Computed values

[HSE06 on r2SCAN geometries] amorphous In-Ga-Zn-O (In:Ga:Zn = 2:1:3), hydroxyl's H at interstitial H (charge -1; with two electrons trapped on metals) (remark: such values missed their lab check, which had only other elements; a learned potential made the glass; most sites may ionize in a larger cell; some sites aren't minima in HSE06; most sites include a lasting rearrangement of the glass; most sites are probably less stable than at charge +1): magnitude of the ²H quadrupole coupling constant C_Q (e²qQ/h), mean of 4 sites whose O bonds to 3 Zn = 0.206 MHz